At the r2SCAN+rVV10 level, orthorhombic CsCdAuTe2 (cesium cadmium gold telluride) [Cmme] shows a mean electron effective mass of 0.51 electron masses.
According to r2SCAN+rVV10, triclinic VSbF10 [P-1] has a mean electron effective mass of 19.00 electron masses.
At the r2SCAN+rVV10 level, cubic Ag3InTiS4 (silver indium titanium sulfide) [P-43m] shows a mean electron effective mass of 1.20 electron masses.
At the r2SCAN+U level, triclinic Sr2Ca6Mn7TiO24 [P1] shows a mean electron effective mass of 0.63 electron masses.
At the DFT-r2SCAN level, monoclinic Rb2Li2SnO4 (rubidium lithium tin oxide) [C2/m] shows a mean electron effective mass of 0.42 electron masses.
At the r2SCAN+U level, monoclinic K2Cr3Cl2F6 [P21/c] shows a mean electron effective mass of 5.30 electron masses.
At the DFT-r2SCAN level, monoclinic ordered In1.75Ga0.25O3 [C2/c] shows a mean electron effective mass of 0.21 electron masses.
At the r2SCAN+rVV10 level, CsYZnSe3 [Cmcm] shows a mean electron effective mass of 0.63 electron masses.
According to DFT-r2SCAN, trigonal RaPtPoO6 [P312] has a mean electron effective mass of 1.20 electron masses.
At the DFT-r2SCAN level, orthorhombic Na5VO5 (sodium vanadium oxide) [Pbcm] shows a mean electron effective mass of 12.00 electron masses.
According to DFT-r2SCAN, LaYF6 [P42/m] has a mean electron effective mass of 32.00 electron masses.
At the r2SCAN+rVV10 level, monoclinic RbK2NaI4 (rubidium potassium sodium iodide) [P2/m] shows a mean electron effective mass of 0.34 electron masses.
According to DFT-r2SCAN, tetragonal Sr2Pb2DyCu3O8 [P4/mmm] has a mean electron effective mass of 0.94 electron masses.
According to DFT-r2SCAN, trigonal CsK3Au2H6 (cesium potassium gold hydride) [P-3m1] has a mean electron effective mass of 0.81 electron masses.
At the r2SCAN+rVV10 level, C9H12N2O4 [Cc] shows a mean electron effective mass of 11.00 electron masses.
At the r2SCAN+U level, double perovskite Ca2CrSbO6 shows a mean electron effective mass of 1.20 electron masses.
According to r2SCAN+U, monoclinic MnBO3 [P21/m] has a mean electron effective mass of 1.70 electron masses.
At the r2SCAN+rVV10 level, monoclinic Tl2NpBr2Cl4 [C2/m] shows a mean electron effective mass of 16.00 electron masses.
According to r2SCAN+U, trigonal BaCdNiF6 (barium cadmium nickel fluoride) [P-31c] has a mean electron effective mass of 0.58 electron masses.
At the DFT-r2SCAN level, tetragonal silicon(IV) sulfide [I-42d] shows a mean electron effective mass of 0.53 electron masses.
At the r2SCAN+rVV10 level, rhombohedral LiAgPb2Br6 (lithium silver lead bromide) [R3] shows a mean electron effective mass of 1.50 electron masses.
At the DFT-r2SCAN level, TlGaF4 [C2/c] shows a mean electron effective mass of 0.54 electron masses.
According to DFT-r2SCAN, monoclinic BaTa2N4 (barium tantalum nitride) [Cc] has a mean electron effective mass of 1.90 electron masses.
At the r2SCAN+U+rVV10 level, monoclinic C4H14N2O10Te2V2 [P21/c] shows a mean electron effective mass of 14.00 electron masses.
At the r2SCAN+U+rVV10 level, NpVI6 [P-31m] shows a mean electron effective mass of 5.50 electron masses.
At the r2SCAN+rVV10 level, monoclinic Cs2PbBe2Se4 (cesium lead beryllium selenide) [C2/m] shows a mean electron effective mass of 0.50 electron masses.
At the r2SCAN+rVV10 level, trigonal HgGaSeCl [P3m1] shows a mean electron effective mass of 0.21 electron masses.
At the r2SCAN+rVV10 level, monoclinic RbPuSnSe3 (rubidium plutonium tin selenide) [P21/m] shows a mean electron effective mass of 7.00 electron masses.
At the r2SCAN+U level, tetragonal CoMnAlO4 (cobalt manganese aluminum oxide) [P4122] shows a mean electron effective mass of 2.20 electron masses.
At the r2SCAN+rVV10 level, Rb2VTe2S [P-1] shows a mean electron effective mass of 2.90 electron masses.
At the DFT-r2SCAN level, monoclinic CuCrHfS4 (copper chromium hafnium sulfide) [P2/m] shows a mean electron effective mass of 0.49 electron masses.
At the DFT-r2SCAN level, Li4Zn(NH2)6 [C2221] shows a mean electron effective mass of 0.52 electron masses.